With DFT-r2SCAN, we obtain for a suspended (111)-oriented film, 1.19 nm in thickness, of gold (Au) (Fm-3m, #225) (slab of 5 atomic layers, ordered O adlayer (6.8 atoms/nm²) on the top surface) (remark: not checked against measurements; partly reconstructed from the ideal cut; the adsorbed layer is unstable against desorbing as molecules) an oxygen adsorption energy ΔE_ads per adatom (referenced to ½ O2, negative if favorable, without zero-point correction) of 0.21 eV.